First-principles data

- amorphous InGaZnO4 (cooled at 270 K/ps), In atom (neighbours O at 2.02, 2.06, 2.12 and 2.13 Å; H at 2.06 Å; nearest metal Zn at 3.27 Å; 2.06 Å from the defect) at an O vacancy holding one H (charge 0; as H on metal; the missing O was bonded to 1 In, 1 Ga and 1 Zn; nearest metals Ga at 1.3 Å, Zn at 2.2 Å, In at 2.3 Å, In at 3.1 Å and Ga at 3.5 Å): HSE06 on r2SCAN geometries (remark: a learned potential made the glass; it may ionize in a larger cell; this form is never the stable one in HSE06) s-like net spin within the atom's PAW radius 0.010 electrons, p-projected spin density integrated over the atomic PAW sphere 0.012 electrons, d-projected spin population within the atomic PAW sphere 0.006 electrons
- amorphous InGaZnO_x (In/Ga/Zn molar ratio 2/3/1), In atom (neighbours O at 2.10, 2.11, 2.14, 2.16, 2.31 and 2.37 Å; nearest metal In at 2.99 Å; 4.02 Å from the defect) at an O vacancy with one H 3.3 Å away (charge 0; as H on metal; the missing O was bonded to 2 In, 1 Ga and 1 Zn; the metals nearest to the vacant site are In at 1.9 Å, In at 2.0 Å, In at 2.6 Å, In at 2.8 Å and Ga at 3.4 Å): HSE06 on r2SCAN geometries (remark: a learned potential made the glass; this form is never the stable one in HSE06) s-like net spin within the atom's PAW radius 0.003 electrons, p-projected spin density integrated over the atomic PAW sphere 0.000 electrons, d-projected spin population within the atomic PAW sphere 0.000 electrons
- amorphous Ga-Zn-O with Ga:Zn = 2:1, Ga atom (neighbours O at 1.82, 1.86, 1.90 and 1.94 Å; nearest metal Ga at 3.13 Å; 3.87 Å from the defect) at an O vacancy holding one H (charge 0; as H on metal; the missing O was bonded to 2 Ga and 2 Zn; nearest metals Ga at 1.8 Å, Ga at 2.0 Å, Zn at 2.1 Å, Zn at 2.7 Å and Zn at 2.8 Å): HSE06 on r2SCAN geometries (remark: a learned potential made the glass; this form is never the stable one in HSE06) s-like net spin within the atom's PAW radius 0.010 electrons, p-projected spin density integrated over the atomic PAW sphere 0.006 electrons, d-projected spin population within the atomic PAW sphere 0.000 electrons